Relaxed structures from a DFT study of these cases:
- HfCl4 adsorbed on a full inhibitor layer of FC6H4NH2 (bound by FC6H4NH2 → C6H5NF* + ½ H2; 5.4 per nm²) on bare Cu(111)
- the reaction [C6H5FN]* + HfCl4 → Cl* + [C6H5FN]HfCl3 at a full inhibitor layer of FC6H4NH2 (bound by FC6H4NH2 → C6H5NF* + ½ H2; 5.4 per nm²) on bare Cu(111)
- HfCl4 adsorbed on a full inhibitor layer of FC6H4NH2 (bound by FC6H4NH2 → C6H5NF* + ½ H2; 5.4 per nm²), less one molecule per cell, on bare Cu(111)
- the reaction HfCl4 → HfCl3* + Cl* at a full inhibitor layer of FC6H4NH2 (bound by FC6H4NH2 → C6H5NF* + ½ H2; 5.4 per nm²), less one molecule per cell, on bare Cu(111)
- the reaction [C6H5FN]* + HfCl4 → Cl* + [C6H5FN]HfCl3 at a full inhibitor layer of FC6H4NH2 (bound by FC6H4NH2 → C6H5NF* + ½ H2; 5.4 per nm²), less one molecule per cell, on bare Cu(111)

They can include metastable forms and reference structures, such as a clean host or a free molecule. Learned potentials proposed many of the starting structures, and made any amorphous part.

A slab (C48Cl4Cu108F8H40HfN8), relaxed in r2SCAN+rVV10 with the first 54 atoms held:
217
Lattice="13.0813 0 0 -6.5407 11.3288 0 0 0 30" pbc="T T F"
Cu 2.907 0 6
Cu 7.267 0 6
Cu 11.628 0 6
Cu 0.727 1.259 6
Cu 5.087 1.259 6
Cu 9.448 1.259 6
Cu -1.454 2.518 6
Cu 2.907 2.518 6
Cu 7.267 2.518 6
Cu 0.727 3.776 6
Cu 5.087 3.776 6
Cu 9.448 3.776 6
Cu -1.454 5.035 6
Cu 2.907 5.035 6
Cu 7.267 5.035 6
Cu -3.634 6.294 6
Cu 0.727 6.294 6
Cu 5.087 6.294 6
Cu -1.454 7.553 6
Cu 2.907 7.553 6
Cu 7.267 7.553 6
Cu -3.634 8.811 6
Cu 0.727 8.811 6
Cu 5.087 8.811 6
Cu -5.814 10.07 6
Cu -1.453 10.07 6
Cu 2.907 10.07 6
Cu 1.454 0 8.056
Cu 5.814 0 8.056
Cu 10.174 0 8.056
Cu -0.727 1.259 8.056
Cu 3.634 1.259 8.056
Cu 7.994 1.259 8.056
Cu 1.454 2.518 8.056
Cu 5.814 2.518 8.056
Cu 10.174 2.518 8.056
Cu -0.727 3.776 8.056
Cu 3.634 3.776 8.056
Cu 7.994 3.776 8.056
Cu -2.907 5.035 8.056
Cu 1.454 5.035 8.056
Cu 5.814 5.035 8.056
Cu -0.727 6.294 8.056
Cu 3.634 6.294 8.056
Cu 7.994 6.294 8.056
Cu -2.907 7.553 8.056
Cu 1.454 7.553 8.056
Cu 5.814 7.553 8.056
Cu -5.087 8.811 8.056
Cu -0.727 8.811 8.056
Cu 3.634 8.811 8.056
Cu -2.907 10.07 8.056
Cu 1.454 10.07 8.056
Cu 5.814 10.07 8.056
Cu 8.726 0.026 10.129
Cu 2.182 1.211 10.078
Cu 10.927 1.225 10.147
Cu 6.533 1.251 10.073
Cu 4.371 2.537 10.093
Cu 8.706 2.489 10.116
Cu 10.886 3.73 10.097
Cu 2.16 3.768 10.094
Cu 0.003 5.01 10.1
Cu 4.319 5.006 10.131
Cu -2.217 6.258 10.069
Cu 2.189 6.266 10.087
Cu 6.515 6.257 10.087
Cu 8.709 7.524 10.08
Cu 0.024 7.559 10.067
Cu 4.363 7.585 10.097
Cu -2.189 8.793 10.08
Cu 2.144 8.817 10.094
Cu 6.531 8.827 10.14
Cu -4.346 10.019 10.128
Cu -0.002 10.09 10.133
Cu 4.355 10.063 10.09
Cu -2.198 11.282 10.13
Cu 6.542 11.295 10.115
Cu -0.021 2.531 10.16
Cu 6.535 3.753 10.16
Cu 8.67 5.042 10.166
Cu 5.041 1.245 12.035
Cu 2.903 2.466 12.023
Cu -1.379 7.47 11.98
Cu 0.722 1.244 12.072
Cu 9.405 3.779 12.073
Cu -1.444 4.998 12.065
Cu 0.715 6.307 12.085
Cu 5.003 6.331 12.051
Cu 7.21 7.514 12.055
Cu 2.85 7.568 12.071
Cu -3.595 8.618 12.14
Cu 2.874 10.061 12.064
Cu 7.284 0.07 12.16
Cu 9.561 1.255 12.209
Cu 7.246 2.479 12.174
Cu 0.746 3.731 12.245
Cu 5.024 3.793 12.25
Cu 2.821 5.078 12.242
Cu 9.425 6.202 12.24
Cu 0.731 8.837 12.242
Cu -5.672 10.02 12.192
Cu -1.497 9.984 12.181
Cu 5.147 11.205 12.182
Cu -3.615 11.314 12.245
Cu -1.448 2.527 12.289
Cu 7.165 5.056 12.301
Cu 5.041 8.777 12.26
N 7.245 1.332 13.837
N -3.207 7.401 13.782
N -0.291 9.575 13.775
N 5.255 10 13.85
N -4.475 10.444 13.829
N 10.643 1.797 13.89
N 1.844 4.118 13.865
N 6.018 4.455 13.895
H 4.375 6.641 13.934
H 4.521 1.59 13.982
H -2.205 7.381 13.985
H -0.204 10.574 13.968
H 2.712 3.616 14.061
H 9.163 4.069 14.072
H -3.922 9.621 14.062
H 6.238 9.947 14.113
H 11.164 0.975 14.191
H 0.562 1.332 14.226
H 8.206 1.283 14.172
H 2.555 10.197 14.215
H 6.562 3.671 14.253
H 7.218 7.517 14.326
H -0.766 4.652 14.355
H 1.03 7.373 14.573
C 5.041 1.518 14.943
C 4.567 6.173 14.906
C 6.432 1.379 14.988
C 9.386 3.575 15.025
C 5.411 5.065 15.009
C -3.831 7.31 15.039
C 0.916 0.84 15.137
C 10.17 2.42 15.058
C 1.228 4.316 15.113
C -0.315 8.981 15.059
C 4.54 9.982 15.058
C 3.149 10.098 15.127
C -4.823 11.029 15.056
C -0.143 4.56 15.246
C 7.867 7.407 15.198
C 0.463 7.863 15.363
H 3.288 7.589 15.902
H -1.61 10.486 15.873
H 3.201 1.701 16.048
C 3.945 6.736 16.008
C 4.275 1.588 16.097
H 8.237 5.017 16.128
H -1.971 7.042 16.078
C -0.997 9.624 16.101
H 3.046 3.987 16.206
C 8.86 4.137 16.175
C -3.044 7.141 16.188
H -3.747 9.573 16.224
H 6.323 9.781 16.241
H 8.098 1.208 16.328
C 7.024 1.305 16.258
C 10.446 1.869 16.322
C 1.982 4.171 16.289
C 5.629 4.556 16.3
C 5.245 9.856 16.267
C 2.491 10.078 16.349
C -4.379 10.452 16.258
H 11.048 0.972 16.389
C 0.55 1.37 16.363
H -0.077 2.245 16.421
H 6.281 3.703 16.425
H 1.418 10.168 16.414
C -0.737 4.625 16.497
C 7.297 7.367 16.462
H -1.8 4.788 16.598
H 6.229 7.443 16.589
C 0.61 7.443 16.677
H 1.264 6.62 16.927
C 4.905 1.508 17.326
C 4.188 6.195 17.258
C 6.276 1.363 17.424
C 9.153 3.557 17.398
C 5.035 5.115 17.423
C -0.866 9.207 17.416
C 0.995 0.766 17.524
C 9.96 2.439 17.491
C 1.401 4.231 17.546
C -3.601 7.103 17.456
C 4.604 9.81 17.496
C 3.231 9.925 17.5
C -4.733 10.977 17.492
C 0.037 4.452 17.63
C 8.108 7.23 17.572
C -0.049 8.121 17.685
H -1.376 9.718 18.224
F 3.576 6.732 18.329
H -2.985 6.965 18.337
H 6.752 1.306 18.396
F 4.164 1.598 18.447
H 1.99 4.1 18.446
H 5.223 4.714 18.412
H 5.161 9.686 18.416
H -4.384 10.529 18.415
H 10.193 2.01 18.458
F 8.628 4.097 18.514
F 0.627 1.287 18.708
F 2.538 9.871 18.687
F -0.557 4.499 18.833
F 7.538 7.207 18.791
F 0.115 7.718 18.956
Cl 10.858 0.331 20.51
Cl 0.435 10.902 20.602
Cl 3.077 8.024 21.138
Hf 2.588 10.274 21.22
Cl 2.563 10.697 23.476

A slab (C48Cu108F8H40N8), relaxed in r2SCAN+rVV10 with the first 54 atoms held:
212
Lattice="13.0813 0 0 -6.5407 11.3288 0 0 0 27.5" pbc="T T F"
Cu 2.907 0 6
Cu 7.267 0 6
Cu 11.628 0 6
Cu 0.727 1.259 6
Cu 5.087 1.259 6
Cu 9.448 1.259 6
Cu -1.454 2.518 6
Cu 2.907 2.518 6
Cu 7.267 2.518 6
Cu 0.727 3.776 6
Cu 5.087 3.776 6
Cu 9.448 3.776 6
Cu -1.454 5.035 6
Cu 2.907 5.035 6
Cu 7.267 5.035 6
Cu -3.634 6.294 6
Cu 0.727 6.294 6
Cu 5.087 6.294 6
Cu -1.454 7.553 6
Cu 2.907 7.553 6
Cu 7.267 7.553 6
Cu -3.634 8.811 6
Cu 0.727 8.811 6
Cu 5.087 8.811 6
Cu -5.814 10.07 6
Cu -1.453 10.07 6
Cu 2.907 10.07 6
Cu 1.454 0 8.055
Cu 5.814 0 8.055
Cu 10.174 0 8.055
Cu -0.727 1.259 8.055
Cu 3.634 1.259 8.055
Cu 7.994 1.259 8.055
Cu 1.454 2.518 8.055
Cu 5.814 2.518 8.055
Cu 10.174 2.518 8.055
Cu -0.727 3.776 8.055
Cu 3.634 3.776 8.055
Cu 7.994 3.776 8.055
Cu -2.907 5.035 8.055
Cu 1.454 5.035 8.055
Cu 5.814 5.035 8.055
Cu -0.727 6.294 8.055
Cu 3.634 6.294 8.055
Cu 7.994 6.294 8.055
Cu -2.907 7.553 8.055
Cu 1.454 7.553 8.055
Cu 5.814 7.553 8.055
Cu -5.087 8.811 8.055
Cu -0.727 8.811 8.055
Cu 3.634 8.811 8.055
Cu -2.907 10.07 8.055
Cu 1.454 10.07 8.055
Cu 5.814 10.07 8.055
Cu 8.727 0.025 10.125
Cu 2.183 1.211 10.074
Cu 10.928 1.225 10.143
Cu 6.533 1.253 10.069
Cu 4.372 2.538 10.092
Cu 8.705 2.489 10.114
Cu 10.886 3.731 10.094
Cu 2.16 3.769 10.091
Cu 0.001 5.011 10.097
Cu 4.319 5.006 10.129
Cu -2.217 6.258 10.066
Cu 2.188 6.267 10.085
Cu 6.516 6.258 10.085
Cu 8.709 7.525 10.078
Cu 0.026 7.558 10.065
Cu 4.365 7.584 10.094
Cu -2.186 8.796 10.081
Cu 2.146 8.816 10.09
Cu 6.533 8.828 10.137
Cu -4.344 10.02 10.125
Cu -0.001 10.089 10.128
Cu 4.357 10.062 10.086
Cu -2.196 11.283 10.13
Cu 6.543 11.296 10.111
Cu -0.021 2.532 10.157
Cu 6.535 3.755 10.159
Cu 8.67 5.043 10.164
Cu 5.042 1.247 12.034
Cu 2.904 2.462 12.018
Cu -1.38 7.464 11.976
Cu 7.284 0.074 12.147
Cu 0.722 1.242 12.066
Cu 9.403 3.777 12.068
Cu -1.447 4.994 12.061
Cu 0.715 6.301 12.084
Cu 5.003 6.327 12.051
Cu 7.213 7.512 12.051
Cu 2.853 7.563 12.066
Cu -3.592 8.616 12.135
Cu 2.875 10.058 12.058
Cu 9.559 1.253 12.203
Cu 7.244 2.481 12.174
Cu 0.743 3.73 12.241
Cu 2.823 5.075 12.238
Cu 9.424 6.2 12.237
Cu 0.734 8.829 12.231
Cu -5.668 10.021 12.189
Cu -1.489 9.987 12.186
Cu 5.149 11.199 12.176
Cu -3.61 11.313 12.24
Cu -1.449 2.525 12.284
Cu 5.021 3.793 12.25
Cu 7.164 5.055 12.303
Cu 5.043 8.77 12.252
N 7.234 1.329 13.839
N -3.214 7.399 13.779
N -0.277 9.573 13.765
N 5.259 9.981 13.838
N -4.466 10.447 13.826
N 10.643 1.793 13.882
N 1.834 4.12 13.859
N 6.008 4.461 13.898
H 4.511 1.61 14.002
H 2.703 3.617 14.049
H 4.372 6.658 13.962
H -2.211 7.376 13.979
H -0.146 10.565 13.964
H 9.167 4.071 14.084
H -3.914 9.622 14.057
H 6.241 9.933 14.105
H 11.161 0.968 14.18
H 0.578 1.339 14.232
H 8.196 1.274 14.171
H 2.554 10.138 14.203
H 6.553 3.677 14.252
H 7.212 7.527 14.34
H -0.775 4.639 14.369
H 1.044 7.376 14.572
C 4.567 6.183 14.929
C 6.427 1.377 14.995
C 5.036 1.524 14.958
C 9.39 3.568 15.03
C 5.407 5.069 15.018
C -3.834 7.3 15.037
C -0.317 8.972 15.045
C 4.542 9.972 15.049
C 0.928 0.841 15.14
C 10.173 2.411 15.053
C 1.226 4.313 15.112
C 3.15 10.073 15.117
C -4.813 11.029 15.054
C 7.866 7.404 15.207
C -0.146 4.548 15.255
C 0.461 7.856 15.356
H -1.618 10.477 15.845
H 3.304 7.599 15.947
C 3.955 6.74 16.041
C 4.276 1.587 16.117
H 3.203 1.708 16.076
H -1.969 7.008 16.058
C -1.009 9.614 16.081
H 3.055 3.998 16.19
C 8.866 4.117 16.189
H 8.242 4.998 16.151
C -3.039 7.116 16.179
H -3.743 9.564 16.216
H 6.324 9.8 16.233
H 8.099 1.185 16.324
C 7.025 1.29 16.261
C 10.45 1.849 16.311
C 1.99 4.173 16.282
C 5.631 4.551 16.305
C 5.246 9.876 16.26
C 2.494 10.082 16.34
C -4.371 10.445 16.255
H 11.052 0.951 16.366
C 0.559 1.363 16.368
H -0.07 2.236 16.431
H 6.282 3.696 16.421
H 1.419 10.161 16.399
C -0.731 4.606 16.511
C 7.306 7.364 16.474
H -1.794 4.762 16.621
H 6.24 7.451 16.612
C 0.593 7.432 16.67
H 1.243 6.609 16.926
C 4.913 1.491 17.341
C 4.205 6.191 17.286
C 6.283 1.337 17.432
C 9.158 3.524 17.405
C 5.048 5.105 17.436
C -0.893 9.194 17.395
C 1 0.751 17.526
C 9.965 2.405 17.487
C 1.418 4.224 17.544
C -3.587 7.077 17.451
C 4.604 9.87 17.487
C 3.226 9.982 17.507
C -4.728 10.962 17.49
C 0.053 4.435 17.638
C 8.125 7.215 17.578
C -0.082 8.105 17.67
H -1.415 9.701 18.198
H -2.965 6.928 18.327
H 6.766 1.267 18.4
H 10.197 1.965 18.449
H 2.014 4.095 18.438
H 5.243 4.696 18.42
F 3.606 6.725 18.367
H 5.162 9.781 18.412
H -4.386 10.505 18.41
F 4.177 1.566 18.468
F 8.635 4.055 18.527
F 0.623 1.261 18.714
F 2.574 9.998 18.684
F -0.533 4.471 18.846
F 7.564 7.191 18.801
F 0.052 7.69 18.94

A slab (C48Cl4Cu108F8H40HfN8), relaxed in r2SCAN+rVV10 with the first 54 atoms held:
217
Lattice="13.0813 0 0 -6.5407 11.3288 0 0 0 30" pbc="T T F"
Cu 2.907 0 6
Cu 7.267 0 6
Cu 11.628 0 6
Cu 0.727 1.259 6
Cu 5.087 1.259 6
Cu 9.448 1.259 6
Cu -1.454 2.518 6
Cu 2.907 2.518 6
Cu 7.267 2.518 6
Cu 0.727 3.776 6
Cu 5.087 3.776 6
Cu 9.448 3.776 6
Cu -1.454 5.035 6
Cu 2.907 5.035 6
Cu 7.267 5.035 6
Cu -3.634 6.294 6
Cu 0.727 6.294 6
Cu 5.087 6.294 6
Cu -1.454 7.553 6
Cu 2.907 7.553 6
Cu 7.267 7.553 6
Cu -3.634 8.811 6
Cu 0.727 8.811 6
Cu 5.087 8.811 6
Cu -5.814 10.07 6
Cu -1.453 10.07 6
Cu 2.907 10.07 6
Cu 1.454 0 8.056
Cu 5.814 0 8.056
Cu 10.174 0 8.056
Cu -0.727 1.259 8.056
Cu 3.634 1.259 8.056
Cu 7.994 1.259 8.056
Cu 1.454 2.518 8.056
Cu 5.814 2.518 8.056
Cu 10.174 2.518 8.056
Cu -0.727 3.776 8.056
Cu 3.634 3.776 8.056
Cu 7.994 3.776 8.056
Cu -2.907 5.035 8.056
Cu 1.454 5.035 8.056
Cu 5.814 5.035 8.056
Cu -0.727 6.294 8.056
Cu 3.634 6.294 8.056
Cu 7.994 6.294 8.056
Cu -2.907 7.553 8.056
Cu 1.454 7.553 8.056
Cu 5.814 7.553 8.056
Cu -5.087 8.811 8.056
Cu -0.727 8.811 8.056
Cu 3.634 8.811 8.056
Cu -2.907 10.07 8.056
Cu 1.454 10.07 8.056
Cu 5.814 10.07 8.056
Cu 8.72 0.026 10.128
Cu 2.167 1.207 10.073
Cu 6.515 1.254 10.062
Cu 4.33 2.54 10.077
Cu 8.683 2.488 10.119
Cu 6.495 3.747 10.123
Cu 10.896 3.729 10.089
Cu 2.168 3.79 10.11
Cu 0.016 5.038 10.101
Cu 4.323 5.044 10.101
Cu 8.719 5.042 10.081
Cu -2.196 6.273 10.065
Cu 2.191 6.258 10.119
Cu 6.499 6.28 10.062
Cu 0.067 7.529 10.125
Cu 8.709 7.528 10.072
Cu -2.171 8.791 10.085
Cu 2.156 8.805 10.098
Cu 6.52 8.832 10.138
Cu -4.348 10.018 10.122
Cu 0.007 10.079 10.134
Cu 4.346 10.053 10.082
Cu -2.202 11.275 10.125
Cu 6.523 11.293 10.11
Cu 10.914 1.231 10.153
Cu -0.023 2.546 10.154
Cu 4.376 7.544 10.162
Cu 4.993 1.269 12.019
Cu 2.82 2.45 12.035
Cu 9.399 3.791 12.045
Cu -1.472 4.998 12.045
Cu 7.276 5.044 12.024
Cu -1.351 7.459 11.993
Cu 7.212 7.521 12.035
Cu 7.264 0.143 12.124
Cu 0.668 1.253 12.054
Cu 4.865 3.791 12.143
Cu 2.86 7.564 12.071
Cu -3.584 8.641 12.119
Cu 2.839 10.076 12.065
Cu 9.508 1.283 12.219
Cu 7.152 2.579 12.205
Cu 0.719 3.739 12.207
Cu 9.442 6.228 12.214
Cu 5.068 6.258 12.209
Cu -5.71 10.027 12.182
Cu -1.48 10.016 12.181
Cu 5.089 11.21 12.171
Cu -3.637 11.302 12.226
Cu 11.592 2.536 12.309
Cu 0.781 6.232 12.267
Cu 0.732 8.813 12.278
Cu 5.004 8.761 12.275
H 2.406 4.846 13.693
N 1.392 4.925 13.691
N 5.195 5.027 13.82
N -3.281 7.442 13.783
N -0.27 9.666 13.775
N -4.514 10.462 13.816
N 7.106 1.447 13.851
H 4.391 1.823 13.942
N 10.542 1.858 13.931
N 5.076 10.033 13.875
H -0.079 10.659 13.926
H 6.024 4.446 13.968
H -2.291 7.426 14.028
H 0.487 1.334 14.101
H 9.05 4.127 14.058
H -3.964 9.644 14.071
H 6.065 9.994 14.12
H 11.055 1.036 14.243
H 8.062 1.396 14.196
H 7.116 7.635 14.187
H 3.498 7.032 14.354
H 2.356 10.218 14.38
H -1.15 5.156 14.461
H 0.749 7.42 14.842
C 4.893 1.743 14.911
C 0.818 0.868 15.034
C 6.279 1.561 14.98
C 9.244 3.64 15.019
C 0.89 4.712 14.972
C -3.973 7.368 14.998
C -4.899 11.071 15.011
C 10.033 2.486 15.079
C 4.791 5.45 15.069
C 7.721 7.502 15.087
C -0.488 9.158 15.07
C 4.398 10.065 15.098
C 3.92 6.537 15.229
C -0.47 4.858 15.26
C 3.004 10.157 15.254
C 0.137 7.999 15.528
H -1.779 10.778 15.613
H 2.74 3.965 15.801
H 3.029 1.899 15.976
C 1.732 4.289 16.041
C -1.259 9.902 15.975
C 4.104 1.812 16.051
H 5.948 3.976 16.144
C 8.668 4.196 16.15
H 8.042 5.074 16.076
H -2.186 7.07 16.132
C 0.365 1.403 16.224
H -0.308 2.246 16.216
C 5.306 4.842 16.244
C -3.258 7.193 16.191
H 6.245 9.992 16.186
C -4.5 10.532 16.246
C 6.841 1.471 16.264
C 7.091 7.505 16.32
H -3.865 9.657 16.258
C 5.169 10.026 16.272
H 7.907 1.316 16.354
C 10.266 1.948 16.36
H 6.025 7.648 16.381
H 10.87 1.056 16.455
C -0.983 4.65 16.537
C 3.652 7.065 16.49
C 2.419 10.125 16.523
H 3.096 7.988 16.578
H 1.344 10.15 16.643
H -2.035 4.798 16.736
C 0.021 7.63 16.862
H 0.449 6.706 17.225
C 4.709 1.74 17.291
C 1.209 4.019 17.334
C -1.353 9.556 17.31
C 0.765 0.834 17.419
C 6.075 1.572 17.416
C 8.918 3.625 17.384
C -3.876 7.189 17.431
C 9.734 2.517 17.51
C 5.079 5.355 17.505
Cu 2.324 5.719 17.542
C 7.836 7.36 17.475
C 4.611 9.991 17.534
C -4.926 11.073 17.45
C -0.153 4.251 17.559
C 4.254 6.477 17.614
C 3.238 10 17.626
C -0.704 8.414 17.739
H -1.948 10.137 18.004
H 1.786 3.458 18.066
H -3.31 7.053 18.345
H 6.532 1.511 18.397
F 3.943 1.844 18.402
H 5.564 4.94 18.381
H 5.236 9.919 18.413
H -4.629 10.643 18.399
H 9.937 2.092 18.486
F 8.338 4.161 18.481
F 0.294 1.343 18.578
F 7.201 7.38 18.667
F -0.652 4.049 18.783
F 4.381 7.257 18.788
F 2.657 9.758 18.873
F -0.851 8.029 19.02
Cl 1.701 6.529 19.609
Hf 3.29 8.047 20.706
Cl 5.189 9.407 20.844
Cl 1.722 9.254 21.871
Cl 3.976 6.449 22.204

A slab (C48Cu108F8H40N8), relaxed in r2SCAN+rVV10 with the first 54 atoms held:
212
Lattice="13.0813 0 0 -6.5407 11.3288 0 0 0 27.5" pbc="T T F"
Cu 2.907 0 6
Cu 7.267 0 6
Cu 11.628 0 6
Cu 0.727 1.259 6
Cu 5.087 1.259 6
Cu 9.448 1.259 6
Cu -1.454 2.518 6
Cu 2.907 2.518 6
Cu 7.267 2.518 6
Cu 0.727 3.776 6
Cu 5.087 3.776 6
Cu 9.448 3.776 6
Cu -1.454 5.035 6
Cu 2.907 5.035 6
Cu 7.267 5.035 6
Cu -3.634 6.294 6
Cu 0.727 6.294 6
Cu 5.087 6.294 6
Cu -1.454 7.553 6
Cu 2.907 7.553 6
Cu 7.267 7.553 6
Cu -3.634 8.811 6
Cu 0.727 8.811 6
Cu 5.087 8.811 6
Cu -5.814 10.07 6
Cu -1.453 10.07 6
Cu 2.907 10.07 6
Cu 1.454 0 8.055
Cu 5.814 0 8.055
Cu 10.174 0 8.055
Cu -0.727 1.259 8.055
Cu 3.634 1.259 8.055
Cu 7.994 1.259 8.055
Cu 1.454 2.518 8.055
Cu 5.814 2.518 8.055
Cu 10.174 2.518 8.055
Cu -0.727 3.776 8.055
Cu 3.634 3.776 8.055
Cu 7.994 3.776 8.055
Cu -2.907 5.035 8.055
Cu 1.454 5.035 8.055
Cu 5.814 5.035 8.055
Cu -0.727 6.294 8.055
Cu 3.634 6.294 8.055
Cu 7.994 6.294 8.055
Cu -2.907 7.553 8.055
Cu 1.454 7.553 8.055
Cu 5.814 7.553 8.055
Cu -5.087 8.811 8.055
Cu -0.727 8.811 8.055
Cu 3.634 8.811 8.055
Cu -2.907 10.07 8.055
Cu 1.454 10.07 8.055
Cu 5.814 10.07 8.055
Cu 0.015 7.533 10.031
Cu 2.17 1.222 10.075
Cu 6.531 1.224 10.058
Cu 4.395 2.512 10.125
Cu 8.726 2.482 10.081
Cu 10.884 3.733 10.102
Cu 2.146 3.759 10.1
Cu 6.524 3.772 10.105
Cu -0.007 5.009 10.1
Cu 4.32 4.992 10.137
Cu 2.199 6.249 10.091
Cu -2.219 6.266 10.079
Cu 6.525 6.26 10.091
Cu 8.717 7.538 10.088
Cu 4.372 7.575 10.096
Cu -2.176 8.825 10.095
Cu 2.176 8.814 10.058
Cu 6.531 8.832 10.14
Cu -4.343 10.033 10.127
Cu 0.006 10.081 10.084
Cu 4.349 10.067 10.092
Cu -2.202 11.321 10.123
Cu 6.527 11.3 10.112
Cu 8.695 0.025 10.164
Cu 10.906 1.223 10.175
Cu -0.041 2.538 10.173
Cu 8.68 5.049 10.164
Cu 7.277 2.44 11.996
Cu 2.931 2.456 12.012
Cu -1.353 7.515 11.983
Cu 0.698 1.27 12.056
Cu 5.113 1.268 12.142
Cu 9.397 3.77 12.077
Cu -1.472 4.994 12.08
Cu 0.711 6.287 12.063
Cu 5.02 6.31 12.052
Cu 2.867 7.541 12.074
Cu 7.225 7.515 12.058
Cu -3.559 8.666 12.148
Cu 0.742 8.767 12.051
Cu -1.413 10.023 12.14
Cu 2.844 10.036 12.052
Cu 2.911 0.002 12.22
Cu 9.417 1.251 12.24
Cu -5.687 10.031 12.184
Cu 5.1 11.21 12.18
Cu 11.566 2.492 12.337
Cu 0.696 3.769 12.294
Cu 5.071 3.753 12.259
Cu 2.865 5.008 12.256
Cu 7.192 5.026 12.289
Cu 9.414 6.217 12.256
Cu 5.046 8.762 12.254
H 0.408 11.249 13.238
N 5.94 0.01 13.369
N -3.192 7.452 13.778
N 5.217 9.976 13.839
N -4.544 10.564 13.829
N 10.396 1.68 13.929
N 1.942 4.193 13.858
N 6.167 4.269 13.883
H -2.184 7.382 13.928
H 4.532 6.44 14
H 0.467 1.474 14.055
H 2.4 3.319 14.116
H -4.004 9.753 14.124
H 6.202 9.967 14.1
H 10.874 0.821 14.193
H 6.716 3.473 14.201
H 9.005 3.997 14.22
H 0.795 6.628 14.172
H 2.512 10.054 14.217
H 7.263 7.46 14.452
C -0.941 11.282 14.746
H 4.947 1.995 14.85
H -0.391 9.227 14.934
C 0.821 1.047 14.999
C 5.629 4.878 15.032
C 4.793 5.997 14.968
C 4.506 9.918 15.05
C -4.916 11.234 15.006
C 10.08 2.335 15.117
C 9.434 3.591 15.14
C 1.63 4.844 15.062
C 1.013 6.096 15.101
C -3.746 7.482 15.065
C 3.111 9.977 15.129
C 7.957 7.492 15.293
C 5.089 1.074 15.408
C -0.773 10.097 15.464
H -1.825 7.409 16.016
H 3.57 7.423 16.02
H -0.166 2.574 16.145
C 4.237 6.574 16.097
C 0.432 1.675 16.171
C -2.893 7.483 16.18
H 6.3 9.815 16.223
C 10.465 1.796 16.349
H 2.502 3.308 16.286
C 1.964 4.249 16.29
C 5.905 4.362 16.309
C 9.368 4.358 16.279
H 8.894 5.326 16.268
C 0.715 6.713 16.307
H 0.297 7.709 16.336
C 5.219 9.839 16.257
H -3.87 9.866 16.292
C -4.508 10.739 16.254
H 10.909 0.811 16.385
H 6.557 3.499 16.405
H 1.39 10.047 16.423
C 2.464 9.963 16.357
C 7.458 7.509 16.587
C 4.77 1.021 16.758
H 6.395 7.495 16.768
C -1.067 10.035 16.818
H 4.369 1.884 17.276
C 4.537 6.031 17.331
C 1.639 0.015 17.44
C 0.842 1.142 17.379
H -0.925 9.137 17.405
C -1.573 11.16 17.435
C 10.462 2.566 17.529
C 9.963 3.885 17.463
C 1.631 4.832 17.503
C 5.369 4.934 17.455
C 1.001 6.063 17.493
C -3.38 7.525 17.477
C 4.586 9.797 17.49
C 3.205 9.864 17.521
C 8.332 7.538 17.658
H -2.715 7.51 18.331
H 11.073 2.249 18.371
H 1.881 4.36 18.446
H 5.593 4.539 18.436
F -2.732 4.795 18.407
F 4.014 6.592 18.44
H 5.154 9.718 18.41
H -4.587 10.948 18.398
F 0.464 1.75 18.527
Cu 8.709 2.827 18.629
F 0.688 6.665 18.656
F 2.561 9.853 18.702
F -1.931 11.061 18.732
F 7.828 7.565 18.909
H 5.941 1.538 19.34
H 3.47 1.749 19.663
C 5.521 2.384 19.867
C 4.154 2.498 20.043
N 7.746 3.268 20.115
C 6.408 3.355 20.372
C 3.657 3.589 20.738
H 8.256 3.96 20.655
F 2.321 3.714 20.889
C 5.858 4.424 21.116
C 4.491 4.549 21.289
H 6.52 5.184 21.516
H 4.064 5.386 21.826
